First-principles data

SiO₂(101) (α-cristobalite, 4.9 single silanols/nm²), band of the Si-O stretch of OH bonded to Si (mixed with the bend of OH bonded to Si; motion of the slab's own bonds; the lower in wavenumber of 2 such; 2 modes per cell) at the reacting site before the step O-SiMe3* + ZrCp(NMe2)3 → O-Zr(C5H5)(NMe2)2* + SiMe3(NMe2) (earlier: SiMe3(NMe2) binds at O-H and loses NMe2 as HNMe2), slab model with a cell area of 1.6 nm²
functional: DFT-PBEsol
remark: such values missed their lab check in r2SCAN+rVV10
intensity-weighted ⟨ν̃_harm⟩: 884 1/cm

otherwise H-covered Si(110), band of the bend of SiH bonded to three Si (4 modes per cell) beside the reacting site before the step PH3(g) → PH2* + H* (at two bonded surface atoms (bare Si and bare Si)), 1.3 nm² cell
functional: rev-vdW-DF2
intensity-weighted ⟨ν̃_harm⟩: 603 1/cm

GaAs(110) passivated with one OH group on every outermost Ga and one H atom on every outermost As, band of the Mo-Cl stretch of Cl bonded to Mo (mixed with the skeletal bend at Mo bonded to Cl and three O; one mode per cell) at the reacting site after the step O-H* + MoO2Cl2 → O-MoO2Cl* + HCl, slab model with a cell area of 1.4 nm²
functional: DFT-PBEsol
remark: the product may have lower forms
harm. freq.: 444 1/cm

amorphous InGaZnO₄ surface with 6.9 OH groups per nm², band of the O-H stretch of hydrogen-bonded OH bonded to Hf and In (one mode per cell) at the reacting site before the step O-HfCl3* + H2O → O-HfCl2(OH)* + HCl (earlier: HfCl4 binds at O-H and loses Cl as HCl), slab model with a cell area of 1.2 nm²
functional: DFT-PBEsol
remark: such values missed their lab check in r2SCAN+rVV10; one small patch, and a learned potential made the glass; other bonds also changed, which the equation doesn't show
harm. freq.: 1983 1/cm

HfO2 (Pca21), Sr on Hf's site next to interstitial H, charge -1, C1 symmetry, local vibrational mode: the highest of 3, mainly a stretch of O-H
functional: DFT (r2SCAN)
remark: the structure may be metastable in r2SCAN
harm. freq.: 3586 1/cm
harmonic LVM frequency ω after D-for-H substitution at the defect: 2609 1/cm
harmonic wavenumber after ¹⁶O → ¹⁸O isotopic substitution of one oxygen atom 0.97 Å from the defect's hydrogen: 3574 1/cm

(0001) surface of β-Si₃N₄ bearing 6.0 NH₂ and 6.0 NH per square nanometer, band of the symmetric N-H stretch of weakly hydrogen-bonded NH2 bonded to Si (3 modes per cell) at the reacting site before the step N-H* + RuCp2 → N-Ru(C5H5)* + CpH, slab model with a cell area of 1.5 nm²
functional: HSE06-D3(BJ)
remark: such values missed their lab check in r2SCAN+rVV10
intensity-weighted ⟨ν̃_harm⟩: 3548 1/cm

monoclinic zirconia (P2₁/c, no. 14), vacancy–silicon complex (Vac_Zr–Si_Zr), charge -4, C1 symmetry, local vibrational mode: the 3rd highest of 3, mainly a stretch of O-Si
functional: DFT (r2SCAN)
remark: its lab check passed, but had no case like this
harm. freq.: 869 1/cm
harmonic LVM frequency ω with ³⁰Si instead of ²⁸Si as the defect Si atom: 863 1/cm
harmonic wavenumber after ¹⁶O → ¹⁸O isotopic substitution of one oxygen atom 1.65 Å from the defect's silicon: 839 1/cm

clean Ru(0001), band of the C-C stretch of CH bonded to two C and Ru (mixed with the bend of CH bonded to two C and Ru; the 5th highest in wavenumber of 5 such; one mode per cell) at the reacting site after the step RuCp2 → Ru(C5H5)* + C5H5*, slab model with a cell area of 1.0 nm²
functional: DFT-PBEsol
remark: such values missed their lab check in r2SCAN+rVV10; the product may have lower forms
harm. freq.: 912 1/cm

clean Ir(111), band of the rock of CH3 bonded to C (mixed with the wag of CH2 bonded to C and Zn; the 2nd highest in wavenumber of 3 such; one mode per cell) at the reacting site after the step ZnEt2 → ZnEt* + Et*, slab model with a cell area of 1.0 nm²
functional: r2SCAN+rVV10
remark: such values missed their lab check in r2SCAN+rVV10; noisy force constants; the product may have lower forms
harm. freq.: 1135 1/cm
harmonic wavenumber with deuterium substituted for hydrogen: 938 1/cm

clean Mo(110), band of the Mo-O stretch of O bonded to C and three Mo (the higher in wavenumber of 2 such; one mode per cell) at the reacting site before the step OMe* → H2C=O* + H* (earlier: OMe is adsorbed alone), slab model with a cell area of 1.1 nm²
functional: r2SCAN+rVV10
remark: such values missed their lab check in r2SCAN+rVV10
harm. freq.: 383 1/cm
harmonic wavenumber with deuterium substituted for hydrogen: 370 1/cm

2H-WS2 (P63/mmc), C on S's site next to a vacancy of W, 2H polytype, at the measured lattice, charge 0, C1 symmetry, local vibrational mode: the highest of 6
functional: hybrid DFT (HSE06)
harm. freq.: 875 1/cm

clean Rh(111), band of the C-H stretch of CH bonded to two C and Rh (the higher in wavenumber of 2 such; 4 modes per cell) at the reacting site before the step C5H5* + H* → CpH (earlier: CpH dissociates at a bond to H), slab model with a cell area of 1.0 nm²
functional: DFT-PBEsol
remark: such values missed their lab check in r2SCAN+rVV10
intensity-weighted ⟨ν̃_harm⟩: 3095 1/cm

germanium (100)-(2×1) surface with one OH group and one hydrogen atom per dimer and the groups lined up on one side of the row, gain peak (mostly the O-H stretch of OH bonded to Ge) in the infrared difference spectrum (after less before, reacting groups only, field normal to the surface, 20 cm-1 line width) of the step O-H* + HfCl4 → O-HfCl3* + HCl, slab model with a cell area of 1.3 nm²
functional: r2SCAN+rVV10
remark: the product may have lower forms
harm. freq.: 3778 1/cm

α-Al₂O₃(0001) (hydroxylated, bridging OH: 15.3 nm⁻²), band of the Al-O stretch of OH bonded to two Al (the higher in wavenumber of 2 such; one mode per cell) at the reacting site after the step O-SiMe3* + TiCl4 → O-TiCl3* + SiMe3Cl (earlier: SiMe3(NMe2) binds at O-H and loses NMe2 as HNMe2), slab model with a cell area of 1.4 nm²
functional: DFT-PBEsol
remark: such values missed their lab check in r2SCAN+rVV10; the product may have lower forms; less sure, as it couples to atoms that were held
harm. freq.: 687 1/cm

AlN(0001) covered by 3/4 ML NH₂ + 1/4 ML NH₃ at Al atop sites, band of the wag of NH2 bonded to Al (mixed with the torsion of NH2 bonded to Al; the 3rd highest in wavenumber of 4 such; 3 modes per cell), slab model with a cell area of 1.0 nm²
functional: r2SCAN+rVV10
remark: the slab has an unscreened polarization field
intensity-weighted ⟨ν̃_harm⟩: 614 1/cm